Simulation summary

## WHf2S5Te (P3m1)
r2SCAN+rVV10 results
K0: 39 GPa

## Au3Ag2MgCa (C2)
PBEsol results
K0: 95 GPa

## Fe2CsP2 (I4/mmm), constrained to the CsFe2As2 lattice
PET-OMat-S (machine-learned potential) results
K0: 29 GPa

## NiTiLa (Pnma)
PBEsol results
K0: 78 GPa

## YbLiTe2 (Fd-3m)
PBEsol results
K0: 38 GPa

## PdMn2Nb3 (P4/mmm)
MACE-MPA-0 (machine-learned potential) results
K0: 205 GPa

## Ga2Li2SiS6 (Cc)
r2SCAN results
K0: 35 GPa

## IrBa2O4 (P2/m)
r2SCAN results
K0: 80 GPa

## Pt3LaB (P4mm)
r2SCAN results
K0: 176 GPa

## Cd2HgS3 (P3m1)
PBEsol results
K0: 61 GPa

## Co2AlIn (P-3m1)
MACE-MPA-0 (machine-learned potential) results
K0: 150 GPa

## RhCo6 (C2/m)
MACE-MPA-0 (machine-learned potential) results
K0: 205 GPa